HfTaO4 (space group No. 115) | PBEsol | mean density of states in a window of roughly ±0.2 eV centred on EF 0.671 states/eV per atom
W2RhCo5 (space group No. 38), (100) plane strained biaxially by +2% | PBEsol | mean density of states in a window of roughly ±0.2 eV centred on EF 0.703 states/eV per atom | spin polarisation near the Fermi level -17.84 % | largest local spin magnetic moment μ_spin 0.437 μ_B | avg. in-plane stress (+ = tension) 10.76 GPa
CaPd2P2 (space group I4/mmm), on the lattice of CaPd2As2 | r2SCAN | mean density of states in a window of roughly ±0.2 eV centred on EF 0.428 states/eV per atom
La2Ag4MgIn (space group No. 123) | revPBE | mean density of states in a window of roughly ±0.2 eV centred on EF 0.716 states/eV per atom
PtAg3 (space group No. 221) | PW91 | mean density of states in a window of roughly ±0.2 eV centred on EF 0.320 states/eV per atom | mean Fermi velocity ⟨vF⟩ 8.877 10⁵ m/s
WSnSe4 (space group No. 187), (0001) plane strained biaxially by +2.4% | rev-vdW-DF2 | mean density of states in a window of roughly ±0.2 eV centred on EF 0.279 states/eV per atom | avg. in-plane stress (+ = tension) 2.848 GPa
CuGa2SiN4 (space group No. 187) | PBE+D3 | mean density of states in a window of roughly ±0.2 eV centred on EF 0.172 states/eV per atom
Li2CuGe (space group F-43m), on the lattice of Li2AuGe | LAK | mean density of states in a window of roughly ±0.2 eV centred on EF 0.285 states/eV per atom | mean Fermi velocity ⟨vF⟩ 8.908 10⁵ m/s
CrFeCuIn (space group P4mm) | PBE (remark: not the ground state) | mean density of states in a window of roughly ±0.2 eV centred on EF 0.878 states/eV per atom | mean Fermi velocity ⟨vF⟩ 1.999 10⁵ m/s | spin polarisation near the Fermi level -30.11 % | largest local spin magnetic moment μ_spin 2.608 μ_B
TaNb3As2P2 (space group No. 8), (001) plane strained biaxially by +2%, remaining dimensions unchanged | revPBE (remark: doubtful) | mean density of states in a window of roughly ±0.2 eV centred on EF 0.178 states/eV per atom
NaCl-type YAs | WC | mean density of states in a window of roughly ±0.2 eV centred on EF 0.117 states/eV per atom
AlSb (space group R-3m), at 4 GPa | PBEsol | mean density of states in a window of roughly ±0.2 eV centred on EF 0.504 states/eV per atom | mean Fermi velocity ⟨vF⟩ 14.12 10⁵ m/s
Sn2CdSeTe2 (space group No. 156), constrained to the Sn2GeSeTe2 lattice | PBE (remark: doubtful) | mean density of states in a window of roughly ±0.2 eV centred on EF 0.088 states/eV per atom
ordered Hf0.5Zr0.5Se2, 2D sheet, constrained to the HfZrS4 lattice | PBEsol | mean density of states in a window of roughly ±0.2 eV centred on EF 0.159 states/eV per atom
Hf2NbN2 (space group No. 160) | PBE (remark: doubtful: the average over energy may be far from the value at the Fermi level itself, and can even change the other way) | mean density of states in a window of roughly ±0.2 eV centred on EF 0.373 states/eV per atom
RuCo4Ni2 (space group No. 8), (010) plane strained biaxially by +1.6%, remaining dimensions unchanged | LDA | mean density of states in a window of roughly ±0.2 eV centred on EF 1.413 states/eV per atom | spin polarisation near the Fermi level -25.41 % | largest local spin magnetic moment μ_spin 1.497 μ_B
ordered W0.5Mo0.5Pt (space group No. 6), +4.5% axial strain along [001] at fixed cross-section | r2SCAN | mean density of states in a window of roughly ±0.2 eV centred on EF 0.760 states/eV per atom | elastic strain energy 37.36 meV atom⁻¹ | uniaxial stress σ (positive in tension) 15.81 GPa
fluorite-type CoSi2 (space group No. 225), (001) plane strained biaxially by +1% | LDA | mean density of states in a window of roughly ±0.2 eV centred on EF 0.335 states/eV per atom | mean Fermi velocity ⟨vF⟩ 7.567 10⁵ m/s | elastic strain energy 1.921 meV atom⁻¹ | avg. in-plane stress (+ = tension) 2.411 GPa
Ga4P3Bi (space group No. 115) | revPBE (remark: doubtful) | mean density of states in a window of roughly ±0.2 eV centred on EF 0.023 states/eV per atom
MoAs (space group No. 194), constrained to the CrAs lattice | LDA | mean density of states in a window of roughly ±0.2 eV centred on EF 1.190 states/eV per atom | mean Fermi velocity ⟨vF⟩ 3.110 10⁵ m/s
BC8 Ge, (110) plane strained biaxially by +3% | PBE | mean density of states in a window of roughly ±0.2 eV centred on EF 0.221 states/eV per atom | elastic strain energy 14.06 meV atom⁻¹ | avg. in-plane stress (+ = tension) 3.179 GPa
B19 TiPt | PBEsol | mean density of states in a window of roughly ±0.2 eV centred on EF 0.986 states/eV per atom | mean Fermi velocity ⟨vF⟩ 3.414 10⁵ m/s | intraband plasma frequency ωp (isotropic average) 5.022 eV | orientationally averaged ρλ figure of merit 8.306 10⁻¹⁶ Ω m²
Li2AgHF2 (space group P-3m1), -2.25% biaxial strain in the (0001) plane, other dimensions held | PBEsol (remark: doubtful) | mean density of states in a window of roughly ±0.2 eV centred on EF 0.078 states/eV per atom
V2O2Se (space group I41md), on the lattice of V2O2Te | PBEsol | mean density of states in a window of roughly ±0.2 eV centred on EF 0.866 states/eV per atom | spin polarisation near the Fermi level 46.08 % | largest local spin magnetic moment μ_spin 1.068 μ_B